Calculations on Ge$_2$SnSiO$_8$ (space group Pmmm) (+2% strain applied along the [001] axis) with r2SCAN meta-GGA yield a hole conductivity effective mass (directional harmonic mean) of 1.569 m_e, a ΔE vs. the undeformed cell of 4.852 meV/atom and a tension-positive uniaxial stress of 8.573 GPa.
Calculations on cubic lead hafnate with r2SCAN+rVV10 (remark: doubtful) yield a hole conductivity effective mass (directional harmonic mean) of 0.498 m_e.